Calculated properties

* NiCoTi₄ (Cmmm): DFT-PBEsol (remark: doubtful: it relaxed to a cell whose proportions differ from the given one's by over 8%) calculated Eg 0.00 eV
* Co2AgCu2Al5 (Cm), (010) surface, 4.0 Å film: DFT-PBEsol specific surface energy 1.62 J m-2
* RuCa₃NaO₆ (R3̄c), point defect Mn_{Ru}, 1/4 substitution: DFT-PBEsol (remark: not the ground state) cell spin magnetic moment 11 μB, largest local magnetic moment (spin contribution) 2.414 μB
* (100)-oriented Nb₂S surface (P4/nmm), film thickness 5.0 Å: DFT (LDA) calculated Eg 0.00 eV